| crystal | symmetry | case | method | result | measured |
|---|---|---|---|---|---|
| CsNb₃O₆ | Cm | - | r2SCAN+rVV10 | atomic volume 17.4 Å³/atom | - |
| Ba8B12S7 | P4/mmm | - | DFT-HSE06 | calculated smallest direct band-gap energy E_g,dir 0.83 eV | - |
| Y₄HfNb₂O₁₂ | C2/m | gap: HSE06, wavelength: 589, thickness: 500 | r2SCAN with independent particles and HSE06's gap, at 589 nm | real part of the refractive index at 589 nm (provided the direct gap exceeds the photon energy) 2.19; birefringence at 589 nm (if below the direct band gap) 0.281 | - |
| Rb₄Sr₂ZrNbO₇N | Pc | - | r2SCAN+rVV10 | theoretical density 5.02 g/cm³; energy relative to the most stable decomposition products 47 meV/atom; cohesive energy per atom 5.25 eV/atom | - |
| RhGeTe | P21/c | (100) surface | r2SCAN+rVV10 | specific surface energy 0.97 J m⁻² | - |
| ordered Mg₀.₂₅Cd₀.₇₅Te | P-43m | - | DFT-HSE06 | net magnetic moment μ 0.00 Bohr magnetons per atom | - |
| wurtzite CdTe | - | - | r2SCAN+rVV10 | net magnetic moment μ 0.00 Bohr magnetons per atom | - |
| KZr2TiN4 | R-3m | - | DFT-r2SCAN | shear modulus 100 GPa; E 248 GPa | - |
| (100)-oriented CoCu₄Ge surface | P2₁/m | - | DFT-r2SCAN | work function 4.68 eV | - |
| TlGa₂₅SbAs₂₅ | R3 | - | DFT-r2SCAN | electronic dielectric constant used for the polaron calculation 12.24; zero-frequency permittivity ε(0) used in polaron modelling 14.4; average LO phonon energy 32 meV | - |
| PdGaF₇ | P-1 | - | an optimally tuned hybrid (PBE-based) | tuned SR EXX fraction 42.3 %; ⟨r²⟩ − ⟨r⟩² of the Wannier function used for tuning 0.58 Å² | - |
| K₂PdSiTe₄ | I4/mcm | - | DFT-HSE06 | calculated smallest direct band-gap energy E_g,dir 1.78 eV; calculated band gap with SOC 1.39 eV | - |
| CsKZnBe₂Te₄ | C2/m | - | DFT-HSE06 | calculated E_gap 2.76 eV | - |
| Be2Si2As3P | C2 | - | HSE06 with spin-orbit coupling where it matters, averaged at 300 K, over all directions | average hole effective mass (HSE06) 0.42 mₑ | - |
| (10-14)-oriented Ba₂YBiO₆ surface | R-3 | - | DFT-r2SCAN | specific surface energy 1.15 J m⁻² | - |
| MgZn3Po4 | P-43m | - | r2SCAN+rVV10 | bulk modulus B 41 GPa | - |
| IrPt₇Si₄ | P-43m | - | DFT-r2SCAN | formation energy per atom -0.78 eV/atom | - |
| KSrSc₂Zn₈ | P6/mmm | - | r2SCAN+rVV10 | bulk modulus B 47 GPa | - |
| Bi₄Sc₁₁MoS₂₄ | Pm | - | DFT-HSE06 | calculated E_gap 2.06 eV | - |
| Mg₂ThTe₄ | Pnma | - | DFT-HSE06 | calculated E_gap 0.74 eV | - |
| Cd₁₅Zn₁₆HfSiTe₃₁ | Cm | - | DFT-r2SCAN | theoretical density 5.63 g/cm³; energy relative to the most stable decomposition products 68 meV/atom; cohesive energy per atom 2.40 eV/atom | - |
| Pd₈AuZn₂ | C2/m | - | DFT-r2SCAN | formation energy per atom -0.28 eV/atom | - |
| As₄S₃ | P2₁3 | - | r2SCAN+rVV10 | theoretical density 3.47 g/cm³; energy relative to the most stable decomposition products 31 meV/atom; cohesive energy per atom 3.18 eV/atom | As4S3 (dimorphite (II), Pnma): density 3.58 g/cm³ (natural mineral) |
| (010)-oriented Hf₄CuAu₃ surface | Pmm2 | - | DFT-PBEsol | work function 4.56 eV | - |